The (11-20) surface plane of AgAsSr (space group P6_3/mmc) (8.9 Å slab) was studied in r²SCAN, where its electron affinity equals 3.25 eV.